Simulation summary

A free-standing 0.48 nm diameter [110] nanowire of osmium monosilicide (OsSi) in Pm3̄m (6 atoms per repeat, as Os3Si3) was studied in r²SCAN (remark: partly reconstructed from the ideal cut), where its average bond length change upon relaxation from the ideal cut equals -4.4 % and its max. NW cross-sectional width (nucleus to nucleus) equals 3.4 Å.

Within r²SCAN, a free-standing 0.48 nm diameter [0001] nanowire of niobium disilicide (NbSi₂) in P6₂22 (8 atoms per repeat, as Nb3Si5) (remark: partly reconstructed from the ideal cut) is found to have an average bond length change upon relaxation from the ideal cut of -0.6 % and a max. NW cross-sectional width (nucleus to nucleus) of 3.7 Å.

Within r²SCAN, a free-standing 0.74 nm diameter [10-10] nanowire of Cu₂Al₃ in P3̄m1 (21 atoms per repeat, as Al13Cu8) (remark: partly reconstructed from the ideal cut) is found to have an average bond length change upon relaxation from the ideal cut of 3.5 % and a max. NW cross-sectional width (nucleus to nucleus) of 5.6 Å.

Within r²SCAN, a free-standing 0.59 nm diameter [001] nanowire of zirconium disilicide (ZrSi₂) in Cmcm (6 atoms per repeat, as Zr2Si4) (remark: magnetic here, unlike the bulk, perhaps spuriously) is found to have an average bond length change upon relaxation from the ideal cut of -1.1 % and a max. NW cross-sectional width (nucleus to nucleus) of 4.2 Å.

Within r²SCAN, a free-standing 1.92 nm diameter [111] nanowire of nickel monoaluminide (NiAl) in Pm3̄m (122 atoms per repeat, as Al61Ni61) is found to have an average bond length change upon relaxation from the ideal cut of -0.7 % and a max. NW cross-sectional width (nucleus to nucleus) of 18.4 Å.

Within r²SCAN, a free-standing 0.79 nm diameter [110] nanowire of tantalum carbide (TaC) in Fm3̄m (14 atoms per repeat, as Ta7C7) (remark: magnetic here, unlike the bulk, perhaps spuriously) is found to have an average bond length change upon relaxation from the ideal cut of -3.0 % and a max. NW cross-sectional width (nucleus to nucleus) of 7.2 Å.